Simulation summary

Within LDA, cubic HgMgLiP in F-43m is found to have a formation energy per atom of -0.38 eV per atom.

Within TM, trigonal Si3C in P-3m1 is found to have a formation energy per atom of 0.24 eV per atom.